Crystal	System	Method	avg. d(Hg–N_ring) [Å]	Average mercury–water bond length [Å]	Number of solute–H···OH₂ hydrogen bonds to the outer waters	no. of H-bonds accepted from outer H₂O
aqueous [Hg(C2H3N3)(H2O)5]²⁺	octahedral, singlet, ligand bound by 1 ring N, protonated at ring N; ligand, in any protonation state: 1,2,4-triazole	B3LYP-D4/C-PCM with 12 explicit outer waters	2.184	2.521	10	5